First-principles data

According to optB88-vdW//r2SCAN+rVV10, the reaction Ru(dmpd)* + H2 → RuH* + Hdmpd on AlN(0001), with NH2 on three in four of the top Al atoms and NH3 on the rest, carrying the product of N-H* + Ru(dmpd)2 → N-Ru(dmpd)* + Hdmpd (A = 1.00 nm² per cell) (remark: not checked against measurements; the polar slab has an unscreened field; the precursor's own reaction is doubtful; the reference surface relaxed to a lower form) has an energy change of reaction from isolated reactants to adsorbed products of 0.49 eV. According to r2SCAN+rVV10, the reaction Mn(EtCp)2 → Mn(EtCp)* + EtCp* (Mn(EtCp)2 = bis(ethylcyclopentadienyl)manganese) on bare TiN(100) slab (A = 1.16 nm² per cell) (remark: not checked against measurements; a structure isn't fully relaxed; the gas's spin state is unsure) has an energy change of reaction from isolated reactants to adsorbed products of -2.64 eV. At the r2SCAN+rVV10 level, the reaction [C6H5N]H* + HfCl4 → [C6H5N]HfCl3* + HCl at a full inhibitor layer of aniline (bound by aniline → C6H6N* + H*; 1.7 per nm²), less one molecule per cell, on clean amorphous HfO2 (A = 1.19 nm² per cell) (remark: not checked against measurements; one patch of a glass that a learned potential made; the reference layer relaxed to a lower form) shows an energy of the separated products relative to the separated reactants of -1.30 eV. According to r2SCAN+rVV10, the reaction Ge-H* + RuO4 → Ge-(RuO4·H)* on H-terminated Si0.5Ge0.5(100)-(2×1) (one H per dimer atom) (A = 1.22 nm² per cell) (remark: not checked against measurements; one random arrangement of the alloy) has a reaction energy from the separated reactants to the adsorbed products, with the surface annealed of -2.47 eV.